Simulation summary

the F-43m SiGe host with selenium incorporated at 1.56% of the silicon lattice positions (3.7×10²⁰ cm⁻³) (ordered alloy, periodic array of neutral dopants, at the undoped r2SCAN lattice, site symmetry -43m, no spin-orbit coupling) was studied in HSE06 on r2SCAN geometries (remark: not checked against measurements; its carriers are neither clearly free nor bound), where its change in VBM energy due to doping, with the host atom cores as reference equals -0.044 eV, its Bloch character retained by the valence band edge equals 98 % and its Se contribution to the valence band maximum equals 0.8 %.

Within r2SCAN+rVV10, cation-anion co-doped m-HfO2 (P21/c), La on 3.12% of cation sites, H on 1.56% of anion sites (stress-free, one quasi-random Hf31LaO63H cell) is found to have a mass density ρ of 10.039 g/cm3 and an effective polar phonon frequency of 344 cm^-1.

Within CCSD(T)//PBE0-D3(BJ), the gas-phase reaction Ga(OAc) → Ga + OAc (remark: not checked against measurements; the program warned about an electronic state) is found to have a bond dissociation enthalpy at 298 K of 458.4 kJ/mol.

A Ga atom (bonded to 4 O; 2.71 Å from the defect) at interstitial H (charge -1; as a hydroxyl; nearest metals Zn at 2.6 Å, In at 2.6 Å, Ga at 2.6 Å, Zn at 2.6 Å and Ga at 2.7 Å) in amorphous In-Ga-Zn-O (In:Ga:Zn = 5:1:3) was studied in HSE06 on r2SCAN geometries (remark: such values missed their lab check; a learned potential made the glass; it may ionize in a larger cell; metals trap two of the electrons, and in HSE06 such forms are almost never as stable as charge +1; includes a lasting rearrangement of the glass), where its ⁷¹Ga quadrupole coupling constant (C_Q) equals -22.1 MHz.

Sb on Hf's site in HfZrO4 in Pc (net spin 1 μB at charge -2 and 0 μB at charge -3, in a metastable form at charge -2) was studied in HSE (remark: one charge is never the lowest (negative U); the same atoms are lower as another defect), where its offset ΔQ of the potential energy curve minima for charge states -2 and -3 equals 4.71 amu^½ Å and its max. atomic displacement, -2/-3 equals 0.39 Å.

the product complex (PC) for YCl3 + HI → YCl2I + HCl (protolysis, gas phase) (singlet) was studied in ωB97X-D3(BJ), where its distance between the H and Cl atoms that become bonded in the reaction equals 1.32 Å and its Mayer bond order of the new H–Cl bond made by the reaction equals 0.84.

Within rev-vdW-DF2, the reaction Hf(cyclo[CCHCHCHCH])CpCl2* → HfCpCl2* + cyclo[CCHCHCHCH]* on Hf/N-terminated HfN(100) (remark: the saddle is mainly another motion than the bond's breaking) is found to have a Hf-C bond length in the transition state (breaking bond) of 2.61 Å, a transition-state imaginary-mode wavenumber with immobile slab atoms, sign dropped of 29 cm^-1, a transition-state net Bader charge of the adsorbate of -1.45 e and a change in forward activation energy on including zero-point energy of 0.01 eV.

Within r2SCAN+rVV10, zinc-blende-type AlN alloyed with Zn and Ge at cation fractions of 12.5% and 12.5%, respectively (stress-free, one quasi-random Al36Zn6Ge6N48 cell) is found to have a CN_eff(N) of 3.9 and a mean bond length at N sites of 1.896 Å.

a single O vacancy near where noncrystalline Al2O3 meets the (11-20) face of ZnO (5.5 Å into the ZnO from interface 1, total charge +2, reaction: H in the O vacancy + H on a nearby anion → the vacancy + H2) was studied in HISS + transition-state theory with a kT/h prefactor (remark: one path at one site in one model; the reactants have a lower arrangement; not checked against measurements), where its log10 of the zero-point-energy-corrected forward reaction frequency in Hz (s⁻¹) at 125 °C equals -2.1 and its log10 of the zero-point-energy-corrected forward reaction frequency in Hz (s⁻¹) at 400 °C equals 4.3.

a single interstitial Ru atom in a-TiSi2O6 (charge 0, mean over cells) was studied in r²SCAN (remark: not checked against measurements; a learned potential made the glass; an electronic state is unsure; charge or spin leaves the guest in some cells; a saddle is unconfirmed; a lower path may be missing), where its energy barrier to migrate 10 Å from the most stable site equals 1.62 eV.

The reaction Si-H* + Al(iBu)3 → Si-Al(iBu)2* + isobutane (ligand exchange on a hydrogen-ended surface) on hydrogen-passivated Si(100)-2×1 surface with one H bonded to each dimer Si atom (1.18 nm² cell) was studied in transition-state theory on HSE06-D3(BJ)//r2SCAN+rVV10 (remark: not checked against measurements; crowded by its periodic images), where its log10(kf/s⁻¹) at 100 °C starting from the adsorbed pre-reaction complex equals 0.3, its log10(kf/s⁻¹) at 200 °C starting from the adsorbed pre-reaction complex equals 2.9, its log10(kf/s⁻¹) at 300 °C starting from the adsorbed pre-reaction complex equals 4.7 and its log10(kf/s⁻¹) at 400 °C starting from the adsorbed pre-reaction complex equals 5.9.

Within GGA-PBEsol, the band of the O-H stretch of hydrogen-bonded OH bonded to Al and In (one mode per cell) at the reacting site after the step O-AlCl2* + H2O → O-AlCl(OH)* + HCl (earlier: AlCl3 monomer binds at O-H and loses Cl as HCl) on amorphous InGaZnO4 with a surface OH density of 6.9 nm⁻² (1.2 nm² cell) (remark: such values missed their lab check in r2SCAN+rVV10; one small patch, and a learned potential made the glass; the product may have lower forms) is found to have a harmonic vibrational wavenumber ν̃ of 2753 cm^-1.

Within r2SCAN+rVV10, a surface Si atom (bonded to 3 N, and to C of the adsorbate; 0.2 Å below the adsorbate-free surface's top heavy atom; one of 2 alike) beside reacted SiH3(NiPr2) (split into C6H14NSi (on N and Si), H (on Si) and 2 × H (on N)) on pristine (0001) facet of β-phase Si3N4 (coverage 0.67 per nm²) (remark: the surface is metastable, as it has a lower form; other products may be lower) is found to have a min. Si-N bond distance of 1.74 Å, a length of the longest silicon–nitrogen bond of 1.80 Å and a d(Si–C_ads) of 1.89 Å.

Within HSE06 on r2SCAN+rVV10 geometries, Mg- and Ta-codoped o-HfO2 (Pca2₁), Mg at 6.25% and Ta at 12.5% of the cation sublattice (stress-free, one quasi-random Hf26Ta4Mg2O64 cell, lowest unconstrained path found for polarization reversal in 32 formula units) (remark: not checked against measurements; the saddle is unconfirmed) is found to have a ferroelectric switching barrier of 12.3 meV per formula unit.

CH3CH2OH(ads) → CH3CH2O(ads) + H(ads) on Mo(110) at a Cl precoverage of 8.9 nm⁻² (1.12 nm² cell) was studied in optB88-vdW//rev-vdW-DF2 (remark: not checked against measurements; the layer rearranges into a higher form than its reference, and a lower one may exist), where its ΔE of reaction with adsorbates at infinite separation equals -0.51 eV.

Rh on Zr's site in ZrN in Fm-3m (rich limits set by the pure elements or spontaneous vacancies, ignoring other compounds) was studied in r²SCAN (remark: not checked against measurements), where its dissolution energy of Rh from bulk Rh (Zr-rich) equals 3.83 eV and its dissolution energy of Rh from bulk Rh (N-rich) equals 1.62 eV.